Calculated properties

Crystal & Symmetry & Functional & Atomic volume [A^3/atom] \\
\hline
tetragonal CaCuSn3 & No. 107 & DFT (r2SCAN) & 25 \\
NiCd4Zn3Sn8Sb16 & I-4 & r²SCAN+rVV10 & 32 \\